Simulation summary

compound & space group & method & result \\
\hline
ScAgSn & P-62m & DFT-r2SCAN & Sc 3d electron count per atom (filled states) 1.8; occupied Sc 3d band center relative to the Fermi level -1.87 eV; Ag 4d electron count per atom (filled states) 9.8; occupied Ag 4d band center relative to the Fermi level -5.46 eV; Sn 5s electron count per atom (filled states) 1.5; occupied Sn 5s band center relative to the Fermi level -8.08 eV \\
Al$_{4}$AuGe$_{2}$Sr & R$\bar{3}$m, rhombohedral & DFT-r2SCAN & Au 5d electron count per atom (filled states) 9.5; occupied Au 5d band center relative to the Fermi level -6.39 eV; Al 3p electron count per atom (filled states) 2.1; occupied Al 3p band center relative to the Fermi level -4.05 eV; Ge 4s electron count per atom (filled states) 1.4; occupied Ge 4s band center relative to the Fermi level -8.51 eV \\
Au$_{6}$InY$_{2}$ & C2/m, monoclinic & DFT-r2SCAN & Y 4d electron count per atom (filled states) 2.2; occupied Y 4d band center relative to the Fermi level -3.00 eV; Au 5d electron count per atom (filled states) 9.6; occupied Au 5d band center relative to the Fermi level -4.64 eV; In 5s electron count per atom (filled states) 1.3; occupied In 5s band center relative to the Fermi level -5.72 eV \\
Cu$_{2}$InTh & P6$_{3}$/mmc, hexagonal & DFT-r2SCAN & Th 6d electron count per atom (filled states) 3.2; occupied Th 6d band center relative to the Fermi level -2.40 eV; Th 5f electron count per atom (filled states) 0.5; occupied Th 5f band center relative to the Fermi level -1.90 eV; Cu 3d electron count per atom (filled states) 9.7; occupied Cu 3d band center relative to the Fermi level -3.25 eV \\
BaInSn$_{2}$ & Pnma, orthorhombic & DFT-r2SCAN & Ba 5p electron count per atom (filled states) 6.0; occupied Ba 5p band center relative to the Fermi level -14.39 eV; In 5s electron count per atom (filled states) 1.4; occupied In 5s band center relative to the Fermi level -5.06 eV; In 5p electron count per atom (filled states) 2.0; occupied In 5p band center relative to the Fermi level -3.18 eV \\
Br$_{7}$CsK$_{2}$Pb$_{2}$ & Imm2, orthorhombic & r²SCAN+rVV10 & Pb 6p electron count per atom (filled states) 1.4; Br 4p electron count per atom (filled states) 5.6; Br 4p-band center vs. VBM (occupied states) -1.72 eV \\
Ca$_{2}$LaScSe$_{4}$ & P2/m, monoclinic & r²SCAN+rVV10 & La 5d electron count per atom (filled states) 2.2; La 4f electron count per atom (filled states) 0.2; occupied La 4f band center relative to the Fermi level -3.07 eV; Sc 3d electron count per atom (filled states) 1.8; occupied Sc 3d band center relative to the Fermi level -2.81 eV; Se 4p electron count per atom (filled states) 5.0 \\
Sc6GeP2Se3 & C2/m & DFT-r2SCAN & P 3p electron count per atom (filled states) 4.1; occupied P 3p band center relative to the Fermi level -3.51 eV; Se 4p electron count per atom (filled states) 4.8; occupied Se 4p band center relative to the Fermi level -4.63 eV \\
InP$_{2}$Pd$_{8}$ & C2/m, monoclinic & DFT-r2SCAN & Pd 4d electron count per atom (filled states) 9.2; occupied Pd 4d band center relative to the Fermi level -3.16 eV; In 5s electron count per atom (filled states) 1.2; occupied In 5s band center relative to the Fermi level -6.28 eV; In 5p electron count per atom (filled states) 2.0; occupied In 5p band center relative to the Fermi level -3.45 eV \\
La2Ir3Ge & R-3m & DFT-r2SCAN & Ge 4s electron count per atom (filled states) 1.3; occupied Ge 4s band center relative to the Fermi level -9.59 eV; Ge 4p electron count per atom (filled states) 2.8; occupied Ge 4p band center relative to the Fermi level -3.98 eV \\
CuAl2Br8 & C2/m & r²SCAN+U+rVV10 & Cu 3d electron count per atom (filled states) 9.5; Cu 3d-band center vs. VBM (occupied states) -3.33 eV; Al 3p electron count per atom (filled states) 1.6; Br 4p electron count per atom (filled states) 5.4; Br 4p-band center vs. VBM (occupied states) -1.64 eV \\
Nb$_{2}$PtZn & Pmmm, orthorhombic & DFT-r2SCAN & Nb 4d electron count per atom (filled states) 4.5; occupied Nb 4d band center relative to the Fermi level -2.33 eV; Pt 5d electron count per atom (filled states) 8.8; occupied Pt 5d band center relative to the Fermi level -4.25 eV; Zn 3d electron count per atom (filled states) 9.9; occupied Zn 3d band center relative to the Fermi level -7.41 eV \\